Computed values

Formula	System	Functional	Remark	Energy relative to the wurtzite phase [meV per formula unit]
layered hexagonal ZnO co-doped with 8.33 cat% Na and 8.33 cat% Y, held flat	stress-free, one quasi-random Zn40Na4Y4O48 cell	HSE06 on r2SCAN+rVV10 geometries	not checked against measurements	81.0
layered hexagonal AlN co-doped with 4.17 cat% B and 4.17 cat% Lu, held flat	stress-free, one quasi-random Al44B2Lu2N48 cell	r2SCAN+rVV10	not checked against measurements	252.6
ZnO, layered hexagonal, buckling suppressed by constraint, Si dopant on 2.08% and compensating V_cation on 2.08% of cation sites	stress-free, one quasi-random Zn46SiO48 cell	HSE06 on r2SCAN+rVV10 geometries	not checked against measurements	122.1
layered hexagonal (held flat) AlN with Be on 18.8% of the cation sites and compensating vacancies on 6.25% of the N sites	stress-free, one quasi-random Al39Be9N45 cell	GGA-PBEsol	not checked against measurements	147.6
(Zn, Sn)-codoped GaN in the rocksalt structure (16.7% and 16.7% of cation sites, respectively)	stress-free, one quasi-random Ga32Zn8Sn8N48 cell	r²SCAN	the same calculation in r2SCAN+rVV10 missed its lab check	742.4
Zn0.67Mg0.33O, layered hexagonal, buckling suppressed by constraint, La dopant on 4.17% and compensating V_cation on 2.08% of cation sites	stress-free, one quasi-random Zn29Mg16La2O48 cell	GGA-PBEsol	not checked against measurements	44.5
Be+Hf co-substituted GaN in the zinc blende structure (cation site fractions: Be 12.5%, Hf 12.5%)	stress-free, one quasi-random Ga36Be6Hf6N48 cell	GGA-PBEsol	not checked against measurements	3.4
Sr+Zr co-substituted GaN in the zinc blende structure (cation site fractions: Sr 4.17%, Zr 4.17%)	stress-free, one quasi-random Ga44Sr2Zr2N48 cell	r2SCAN+rVV10	not checked against measurements	37.8
zinc blende AlN with Sr on 12.5% of the cation sites and Si on 12.5% of the cation sites	stress-free, one quasi-random Al36Sr6Si6N48 cell	r²SCAN	not checked against measurements	30.5
layered hexagonal (held flat) Zn0.67Mg0.33O with Y on 12.5% of the cation sites and compensating vacancies on 6.25% of the cation sites	stress-free, one quasi-random Zn23Mg16Y6O48 cell	GGA-PBEsol	not checked against measurements	17.2